DFT results

## orthorhombic Ru2CaSrO6 in Imm2
SevenNet-l3i5 (machine-learned potential) results
lowest optical phonon at the zone centre (negative if imaginary): 30.80 cm⁻¹

## orthorhombic Ge2ZrNbO6 in Pmm2
SevenNet-l3i5 (machine-learned potential) results
lowest optical phonon at the zone centre (negative if imaginary): -209.1 cm⁻¹

## PbZnS2 in P3m1
LDA results
lowest optical phonon at the zone centre (negative if imaginary): 22.91 cm⁻¹

## rhombohedral GeSi3 in R3m, (0001) biaxial strain, ε = +1.5%
GGA-PBE results
lowest optical phonon at the zone centre (negative if imaginary): 94.63 cm⁻¹

## alpha-quartz BeF2 in P3121
GGA-PBEsol results
lowest optical phonon at the zone centre (negative if imaginary): 84.56 cm⁻¹
mean electronic relative permittivity: 1.816
long-wavelength refractive index (mean over directions): 1.348
birefringence (extraordinary less ordinary index): 0.003
experiment: BeF2 (amorphous, glass): refractive index = 1.27 (at 589 nm)

## Bi2Te3 in R-3m, +1.6% biaxial strain in the (0001) plane
PET-OMAD-S+D3(BJ) (machine-learned potential) results
lowest optical phonon at the zone centre (negative if imaginary): 46.81 cm⁻¹

## cryolite-type ScNa3Cl6, (001) biaxial strain, ε = -0.8%
GGA-PBE results
lowest optical phonon at the zone centre (negative if imaginary): 32.55 cm⁻¹
mean electronic relative permittivity: 2.877

## tetragonal Si3GeSn2 in I-4m2, under 3 GPa
GGA-PBEsol results
lowest optical phonon at the zone centre (negative if imaginary): 57.61 cm⁻¹

## lonsdaleite (C) in P6_3/mmc, (0001) biaxial strain, ε = +2%
GGA-PBEsol results
lowest optical phonon at the zone centre (negative if imaginary): 507.6 cm⁻¹

## tetragonal SnZrBa2O6 in P4/mmm
SevenNet-l3i5 (machine-learned potential) results
lowest optical phonon at the zone centre (negative if imaginary): 79.41 cm⁻¹

## W3MoS8 in P-6m2, -4.5% biaxial strain in the (0001) plane
PBE+D3(BJ) results
lowest optical phonon at the zone centre (negative if imaginary): 22.63 cm⁻¹
mean electronic relative permittivity: 11.96
long-wavelength refractive index (mean over directions): 3.458

## trigonal AlGa3P4 in P3m1
r²SCAN results
lowest optical phonon at the zone centre (negative if imaginary): 73.74 cm⁻¹

## 1T-HfSe2 in P-3m1, +2.25% [11-20]/[0001] shear strain
optB88-vdW results
lowest optical phonon at the zone centre (negative if imaginary): 95.66 cm⁻¹

## TiWO5 in Pm
PET-OMat-S (machine-learned potential) results
lowest optical phonon at the zone centre (negative if imaginary): -362.9 cm⁻¹

## rhombohedral Ga2CS in R3m, under uniaxial strain of +1% in the [0001] direction
GGA-PBEsol results
lowest optical phonon at the zone centre (negative if imaginary): 98.95 cm⁻¹

## RuNi3Ge2Si2 in Pm
MACE-MPA-0 (machine-learned potential) results
lowest optical phonon at the zone centre (negative if imaginary): 109.7 cm⁻¹

## hexagonal GaAlBa in P-6m2
r²SCAN results
lowest optical phonon at the zone centre (negative if imaginary): 88.17 cm⁻¹

## rhombohedral ZnCdS2 in R3m
PET-OMat-S (machine-learned potential) results
lowest optical phonon at the zone centre (negative if imaginary): 54.70 cm⁻¹

## rhombohedral Pb2Ni3 in R-3m
EAM (force field) results
lowest optical phonon at the zone centre (negative if imaginary): 43.06 cm⁻¹

## rutile TiO2 in P4_2/mnm, (001) biaxial strain, ε = -0.5%
GFN1-xTB (tight binding) results
lowest optical phonon at the zone centre (negative if imaginary): -176.7 cm⁻¹

## Ag2CuIn in P4/mmm
MACE-MPA-0 (machine-learned potential) results
lowest optical phonon at the zone centre (negative if imaginary): 76.67 cm⁻¹

## In8P5As3 in Pm
SevenNet-0+D3(BJ) (machine-learned potential) results
lowest optical phonon at the zone centre (negative if imaginary): 51.18 cm⁻¹

## trigonal TiSiC2 in P3m1, under uniaxial strain of +1% in the [0001] direction
PET-MAD-S 1.6 (machine-learned potential) results
lowest optical phonon at the zone centre (negative if imaginary): 231.5 cm⁻¹

## B2 AgMg in Pm-3m, (111) biaxial strain, ε = +1.5%
GGA-PBEsol results
lowest optical phonon at the zone centre (negative if imaginary): 193.6 cm⁻¹